DFT results

At the r2SCAN+rVV10 level, Rb₂KAgCl₄ (space group Cmcm) shows a nearest neighbours (Ag–Cl) of 2.59 Å, a nearest neighbours (Rb–Cl) of 3.10 Å and a nearest neighbours (K–Cl) of 3.24 Å.